{"compound": "GaAl2PAs2", "space_group": "P3m1", "method": "GGA-PBEsol", "lattice constant a [Å]": 3.961, "lattice constant c [Å]": 9.708}
{"compound": "MoSeTe", "space_group": "R3m, No. 160", "method": "LDA", "mean electron effective mass [electron masses]": 0.53}
{"compound": "TiWMoReS8", "space_group": "Pmm2, No. 25", "method": "GGA-PBE", "density of states within about 0.4 eV of the Fermi level [states/eV per atom]": 0.183}
{"compound": "Ir3CoCu2Al6", "space_group": "Amm2, No. 38", "method": "GGA-PBEsol", "density of states within about 0.4 eV of the Fermi level [states/eV per atom]": 0.354}